{"formula": "CuMnNi2", "sg": "P4/mmm", "xc": "DFT (r2SCAN)", "mean Mn Bader volume [Å3]": 10.6, "mean Ni Bader volume [Å3]": 12.2, "mean Cu Bader volume [Å3]": 11.2}
{"formula": "C15H12ClNO5", "sg": "P-1", "xc": "r²SCAN+rVV10", "mean C Bader volume [Å3]": 9.8, "mean H Bader volume [Å3]": 5.6, "mean O Bader volume [Å3]": 17.0, "mean N Bader volume [Å3]": 6.8, "mean Cl Bader volume [Å3]": 26.9}
{"formula": "C2Fe2La", "sg": "Fddd", "xc": "DFT (r2SCAN)", "mean La Bader volume [Å3]": 18.7, "mean Fe Bader volume [Å3]": 9.8, "mean C Bader volume [Å3]": 11.1}
{"formula": "Ag5LaSe4", "sg": "Immm", "xc": "DFT (r2SCAN)", "mean Ag Bader volume [Å3]": 22.3, "mean La Bader volume [Å3]": 21.8, "mean Se Bader volume [Å3]": 27.7}
{"formula": "KRaY(BO3)2", "sg": "R3m", "xc": "DFT (r2SCAN)", "mean K Bader volume [Å3]": 18.1, "mean Ra Bader volume [Å3]": 26.7, "mean Y Bader volume [Å3]": 12.3, "mean B Bader volume [Å3]": 1.6, "mean O Bader volume [Å3]": 16.0}
{"formula": "La2NiSb4", "sg": "P-4m2", "xc": "r²SCAN+rVV10", "mean La Bader volume [Å3]": 22.9, "mean Ni Bader volume [Å3]": 15.2, "mean Sb Bader volume [Å3]": 32.6}
{"formula": "CsLiCeCl6", "sg": "P-31c", "xc": "r²SCAN+rVV10", "mean Cs Bader volume [Å3]": 38.9, "mean Li Bader volume [Å3]": 3.7, "mean Ce Bader volume [Å3]": 17.6, "mean Cl Bader volume [Å3]": 34.5}
{"formula": "Al7Fe5La", "sg": "Imm2", "xc": "DFT (r2SCAN)", "mean La Bader volume [Å3]": 20.4, "mean Fe Bader volume [Å3]": 17.2, "mean Al Bader volume [Å3]": 13.0}
{"formula": "CsS3Th", "sg": "C2/m", "xc": "r²SCAN+rVV10", "mean Cs Bader volume [Å3]": 37.3, "mean Th Bader volume [Å3]": 20.8, "mean S Bader volume [Å3]": 31.7}
{"formula": "AlCdF6Na", "sg": "Pnma", "xc": "DFT (r2SCAN)", "mean Na Bader volume [Å3]": 8.7, "mean Cd Bader volume [Å3]": 13.7, "mean Al Bader volume [Å3]": 3.0, "mean F Bader volume [Å3]": 14.4}
{"formula": "K5NaO2Se", "sg": "P4/mmm", "xc": "r²SCAN+rVV10", "mean K Bader volume [Å3]": 22.2, "mean Na Bader volume [Å3]": 14.0, "mean O Bader volume [Å3]": 26.5, "mean Se Bader volume [Å3]": 48.5}
{"formula": "NaTe4TiV", "sg": "P1", "xc": "r²SCAN+rVV10", "mean Na Bader volume [Å3]": 10.7, "mean Ti Bader volume [Å3]": 11.0, "mean V Bader volume [Å3]": 12.0, "mean Te Bader volume [Å3]": 41.1}